Calculated properties

formula, case, theory, mean Bader charge of Ce [e], mean Bader charge of Hf [e], mean Bader charge of O [e]
polar orthorhombic (Pca21) HfO2 with Ce on 6.25% of the cation sites, "clamped to the polar phase's (001) plane at +3% biaxial strain, in its own lowest orientation, one quasi-random Hf30Ce2O64 cell", r²SCAN+rVV10, 2.42, 2.73, -1.36